{"compound": "Pt2PdFe2Mn", "space_group": "No. 99", "method": "PBEsol", "remark": "not the ground state", "density of states N(E) averaged over approximately EF ± 0.2 eV [states/eV per atom]": 0.680, "spin polarization ratio near the Fermi energy [%]": -39.91, "shear modulus (VRH average) [GPa]": 92.17, "isotropic Young's modulus in the Voigt–Reuss–Hill (VRH) scheme [GPa]": 240.3, "elastic stiffness c11 [GPa]": 361.2, "elastic stiffness c12 [GPa]": 77.35}
{"compound": "Mo3V3Si2", "space_group": "No. 155", "method": "PBEsol", "density of states N(E) averaged over approximately EF ± 0.2 eV [states/eV per atom]": 0.411}
{"compound": "Cu4NaS4", "space_group": "No. 164", "method": "LDA", "density of states N(E) averaged over approximately EF ± 0.2 eV [states/eV per atom]": 0.252}
{"compound": "NiPtFe3Mn", "space_group": "No. 25", "system": "at 5 GPa", "method": "r2SCAN", "density of states N(E) averaged over approximately EF ± 0.2 eV [states/eV per atom]": 0.440, "spin polarization ratio near the Fermi energy [%]": -35.61, "max. atomic spin moment ms [Bohr magnetons]": 3.575}